[LC-ωPBE-D3(BJ)/SMD//B3LYP-D4] Zr-O bond cleavage of the Zr silicate cluster model ZrF3-OSi(OH)3 by acid hydrolysis with H3O⁺ in water, 3 additional explicit water molecules, 1 M etchant, hydrolysis (remark: this method missed its lab check; includes the metal's uptake of water; the metal may hold too few waters; forms with a further bridge, which can be much lower, were left out): relative Gibbs energy of the pre-reactive complex (25 °C, separated reactants as zero) = -32.9 kJ mol⁻¹, transition-state Gibbs energy with respect to the separated reactants (Zr–O scission, 25 °C) = -18.9 kJ mol⁻¹, G(product complex) − G(separated reactants) at 25 °C = -44.5 kJ mol⁻¹
[r²SCAN] hydroxylated monoclinic HfO2(-111), with 2.3 terminal OH and 2.3 bridging OH per nm², then modified (added HF: 6.1 per nm²), recoil ejection of H2O from the surface, kick along the outward normal to the group H2O as a whole, which has no covalent bonds to the surface and whose O is outermost, 1.31 nm² cell at 0 K (remark: not checked against measurements): frozen-fragment dissociation energy for loss of neutral H2O = 0.91 eV
[r²SCAN+rVV10] lanthanum- and titanium-doped Pca2_1 Hf0.5Zr0.5O2 with the two dopants on 12.5% and 6.25% of the cation sites respectively and 3.12% of the O sites vacant for charge compensation, fully relaxed (zero stress), one Hf13Zr13La4Ti2O62 SQS realization, single ferroelectric domain, Voigt axes 1 ∥ long lattice vector and 3 ∥ P counted from fluorite (remark: not checked against measurements): 31 component of the piezoelectric strain tensor d = 3.0 pm/V, 32 component of the piezoelectric strain tensor d = -2.2 pm/V, 15 component of the piezoelectric strain tensor d = 4.2 pm/V, 24 component of the piezoelectric strain tensor d = 13.6 pm/V
[RPBE on r²SCAN geometries] hafnium diboride (space group P6/mmm), vacancy-assisted Bi migration, replacing hafnium, with a hafnium-site vacancy as its partner (remark: the same calculation in r2SCAN missed its lab check; may not be converged with the cell's size; an upper bound): Ea for diffusion at constant cv = 5.24 eV
[HSE06-D3(BJ)//r²SCAN+rVV10] ZrO2(s) (space group P21/c), etch reaction ZrO2(s) + 4 CF3COOH(g) → Zr(CF3COO)4(g) + 2 H2O(g) (remark: only r2SCAN+rVV10 has a lab check's verdict): overall reaction energy, normalised to the number of atoms removed = 1.06 eV
[RPBE//rev-vdW-DF2] reaction HfCp2(NH)Cl2* → HfCp2(NH)Cl* + Cl* on Hf/N-terminated HfN(100) (remark: the saddle has no imaginary mode on a rigid slab): activation barrier relative to the adsorbed reactant = 0.34 eV
[HSE06-D3(BJ)//r²SCAN+rVV10] β-PbF2(111), reaction Pb* + 2 F* + 2 CH4(g) → Pb vacancy + Pb(CH3)2(g) + 2 HF(g) at a top Pb atom (originally bonded to 7 F), 1.35 nm² cell (remark: r2SCAN+rVV10 missed its lab check on which materials etch; may include a rearrangement of the surface; the vacancy's form may be peculiar to r2SCAN+rVV10): overall reaction energy, normalised to the number of atoms removed = 6.00 eV
[LAK on r²SCAN geometries] amorphous InGaO_x (In/Ga = 1/5), O atom (bonded to 3 Ga; 2.75 Å from the defect) (the higher in coupling of 2 such) at an O vacancy with one H 3.2 Å away (charge -1; as H on metal; the missing O was bonded to 3 Ga; the metals nearest to the vacant site are Ga at 1.6 Å, In at 1.8 Å, Ga at 2.1 Å, Ga at 3.1 Å and Ga at 3.4 Å) (remark: such values missed their lab check; a learned potential made the glass; metals trap two of the electrons, and in HSE06 such forms are almost never as stable as charge +1): ¹⁷O quadrupole coupling constant (C_Q) = 5.78 MHz